crystal & system & theory & remark & result \\
\hline
aminated monoclinic HfO2(001), with 3.8 bridging NH2 and 3.8 bridging OH per nm² & band of the symmetric Hf-N stretch of NH bonded to two Hf and Mo (mixed with the antisymmetric Hf-O stretch of O bonded to two Hf and Mo; one mode per cell) at the reacting site after the step N-H* + MoO2Cl2 → N-MoO2Cl* + HCl, 1.1 nm² cell & rev-vdW-DF2 & such values missed their lab check in r2SCAN+rVV10; the product may have lower forms; less sure, as it couples to atoms that were held & band position (harmonic approximation) 488 cm⁻¹ \\
α-cristobalite SiO$_{2}$(101) surface with 4.9 single silanol groups per nm² & band of the Hf-O stretch of OH bonded to Hf (the higher in wavenumber of 2 such; one mode per cell) at the reacting site after the step O-HfCl2(OH)* + H2O → O-HfCl(OH)2* + HCl (earlier: HfCl4 binds at O-H and loses Cl as HCl, then H2O replaces the grafted group's Cl with OH, releasing HCl), 1.6 nm² surface cell & PBEsol & the product may have lower forms & d$_{avg}$ of the bonds involved in the stretching mode 1.896 angstrom \\